Simulation summary

clean anatase TiO₂(101) surface, surface Ti atom (bonded to 5 O, and to S of the adsorbate; 0.8 Å below the adsorbate-free surface's top heavy atom) beside intact adsorbed MeSH, surface coverage 0.86 nm⁻² by r²SCAN ΔSCF on r²SCAN+rVV10 geometries (remark: its lab check passed, but had no case like this; its calibration, in a metal, may not carry over; less sure for a transition metal in a compound) -> E_B(Ti 2p3/2) (adsorbate-free surface E_vac = 0, calibrated to one experimental line) 463.28 eV